Calculated properties

compound  space group  case  method  remark  result  lab value
orthorhombic CdC<sub>10</sub>N<sub>2</sub>H<sub>8</sub>I<sub>2</sub>(061) slab  Cmmm  outermost layer 2 H (out of CdC<sub>2</sub>N<sub>2</sub>H<sub>4</sub>), subsurface 2 H, half a layer of C<sub>8</sub>I<sub>2</sub>, CdC<sub>2</sub>N<sub>2</sub>H<sub>2</sub> (out of CdC<sub>2</sub>N<sub>2</sub>H<sub>4</sub>) and 2 H  r²SCAN+rVV10  -  bulk CBM minus lowest unoccupied surface-state energy 0.12 eV; isotropic part of the surface stress tensor (positive for tension) -0.1 N/m  -
Ca2MgZn5  Cmcm  neutral Mg vacancy, Mg-rich  r2SCAN meta-GGA  -  defect formation enthalpy ΔH<sub>f</sub> 0.44 eV  -
orthorhombic TaMo<sub>3</sub>B<sub>2</sub>C<sub>2</sub>(011) slab  Amm2  outermost layer Ta, subsurface C  r2SCAN meta-GGA  -  workfunction 4.29 eV  -
monoclinic K<sub>3</sub>Ta<sub>2</sub>AsS<sub>11</sub>(110) slab  Cc  outermost layer S, subsurface KAsS, from the bulk band edges  HSE06 hybrid DFT  -  ionization potential (IP) 5.97 eV  -
wurtzite GaN  P6<sub>3</sub>mc  Sc<sub>Ga</sub>–Fe<sub>Ga</sub> complex  HSE06 hybrid DFT  -  binding energy of the complex for Fe<sub>Ga</sub> (q = 0) + Sc<sub>Ga</sub> (q = 0) + h⁺ -> (Fe<sub>Ga</sub>–Sc<sub>Ga</sub>) (q = +1) (isolated defects minus complex) 0.06 eV; binding energy of the complex for Fe<sub>Ga</sub> (q = 0) + Sc<sub>Ga</sub> (q = 0) -> (Fe<sub>Ga</sub>–Sc<sub>Ga</sub>) (q = 0) (isolated defects minus complex) 0.04 eV; binding energy of the complex for Fe<sub>Ga</sub> (q = -1) + Sc<sub>Ga</sub> (q = 0) -> (Fe<sub>Ga</sub>–Sc<sub>Ga</sub>) (q = -1) (isolated defects minus complex) 0.09 eV  -
monoclinic MgAu<sub>2</sub>F<sub>8</sub>(011) slab  P2<sub>1</sub>/c  outermost layer F, subsurface F, Au, F and F, from the bulk band edges  r2SCAN meta-GGA  -  ionization potential (IP) 9.74 eV  -
Sb2S0.75Se2.25  Pnma  random alloy  r²SCAN+rVV10  -  ΔH<sub>f</sub> -0.29 eV atom⁻¹  -
ZnAl2O4 spinel  Fd-3m  N on O's site  HSE06 hybrid DFT  -  PL FWHM (300 K, electron capture, initial charge 0) 0.80 eV  -
enargite-type Cu<sub>3</sub>SbS<sub>4</sub>  -  F<sub>S</sub> defect, site 2a at 0 0.83 0.11, in the growth that favours it most  r²SCAN with HSE06 band edges  further charges may be stable  formation energy (E<sub>F</sub> = E<sub>g</sub>/2) 0.97 eV  -
hexagonal ZnO  P6<sub>3</sub>mc  diffusion of interstitial Ni, wurtzite, q = +2, unpaired electrons: 2  r2SCAN meta-GGA  -  E<sub>mig</sub> within the (0 0 1) plane 1.11 eV; upper limit on E<sub>mig</sub> for 3D diffusion 1.18 eV  -
tetragonal SiO<sub>2</sub>  I-42d  Al<sub>Si</sub> defect  HSE06 hybrid DFT  further charges may be stable  ε(0/-) − E<sub>v</sub> 1.61 eV; E<sub>c</sub> − ε(0/-) 6.10 eV  -
tetragonal AlN(110) slab  P4<sub>2</sub>/mnm  outermost layer half a layer of Al<sub>2</sub>N<sub>2</sub>, subsurface AlN, from the bulk band edges  HSE06 hybrid DFT  -  electron affinity 1.45 eV  AlN (P63mc): electron affinity = 1.9 eV
MgCdSn2P4  I-4  (101) surface, ending in half a plane of P over Cd, P and Sn, from the bulk band edges  HSE06 hybrid DFT  -  electron affinity 3.55 eV  -
cubic LaRhSi(111) slab  P2<sub>1</sub>3  outermost layer La, subsurface Si  r2SCAN meta-GGA  -  workfunction 3.72 eV  -
tetragonal Bi<sub>2</sub>OSe<sub>2</sub>(102) slab  P4/nmm  outermost layer Se, subsurface Se and O  r²SCAN+rVV10  -  E − E<sub>VBM</sub> of occupied surface states 0.30 eV; bulk CBM minus lowest unoccupied surface-state energy 0.29 eV; isotropic part of the surface stress tensor (positive for tension) 1.3 N/m  -
monoclinic Cu<sub>3</sub>TiO<sub>4</sub>(11-1) slab  P2/m  outermost layer O, subsurface O and Cu<sub>3</sub>Ti, from the bulk band edges  r²SCAN+U  -  electron affinity 4.31 eV  -
cubic Ba<sub>3</sub>Ta<sub>4</sub>O<sub>12</sub>  Im-3m  -  r2SCAN meta-GGA  -  atomic volume 13.9 A^3/atom  -
4H-SiC  -  N<sub>i</sub> defect  r2SCAN meta-GGA  N_i can rearrange into a lower defect  ε(2+/+) − E<sub>v</sub> -0.16 eV; ε(+/0) − E<sub>v</sub> 0.57 eV; ε(0/-) − E<sub>v</sub> 1.71 eV  -
orthorhombic TmPdGa<sub>2</sub>(110) slab  Cmcm  outermost layer 2 Ga, subsurface Pd  r2SCAN meta-GGA  -  isotropic part of the surface stress tensor (positive for tension) 0.6 N/m  -
monoclinic Ca<sub>4</sub>GeN<sub>4</sub>  P2<sub>1</sub>/c  Li<sub>Ca</sub> defect, site 4e at 0.42 0.24 0.46, in the growth that favours it most  r²SCAN with HSE06 band edges  -  formation energy (E<sub>F</sub> = E<sub>g</sub>/2) 1.40 eV  -
monoclinic Zn<sub>2</sub>Si<sub>2</sub>As<sub>3</sub>P  C2  O<sub>P</sub> defect, in the growth that favours it most  r²SCAN with HSE06 band edges  -  defect formation energy ΔH<sub>D</sub>,q (q = +1, E<sub>F</sub> = E<sub>V</sub>) 1.32 eV; defect formation energy ΔH<sub>D</sub>,q (q = 0, E<sub>F</sub> = E<sub>V</sub>) 3.06 eV; defect formation energy ΔH<sub>D</sub>,q (q = -1, E<sub>F</sub> = E<sub>V</sub>) 3.54 eV  -
monoclinic BiSb<sub>3</sub>Se<sub>6</sub>  P2<sub>1</sub>/m  Te<sub>Sb</sub> defect, site 2e at 0.35 0.25 0.93  r²SCAN+rVV10 with HSE06 band edges  -  ZPL energy for hole capture by the -1 charge state 0.46 eV; E<sub>rel</sub> (h⁺ capture at q = -1) 0.29 eV; avg. phonon energy (h⁺ capture at q = -1) 10 meV; S (Huang–Rhys, lower bound) for h⁺ capture at q = -1 28.4; classical activation barrier to radiationless hole capture at a centre of charge -1 0.03 eV  -
rhombohedral NiSnBi  R-3m  -  r²SCAN+rVV10  -  atomic volume 22.8 A^3/atom  -
orthorhombic ZnSiAsP  I2<sub>1</sub>2<sub>1</sub>2<sub>1</sub>  O<sub>As</sub> defect, in the growth that favours it most  r²SCAN with HSE06 band edges  -  defect formation energy ΔH<sub>D</sub>,q (q = +1, E<sub>F</sub> = E<sub>V</sub>) 1.32 eV; defect formation energy ΔH<sub>D</sub>,q (q = 0, E<sub>F</sub> = E<sub>V</sub>) 2.67 eV; defect formation energy ΔH<sub>D</sub>,q (q = -1, E<sub>F</sub> = E<sub>V</sub>) 3.52 eV  -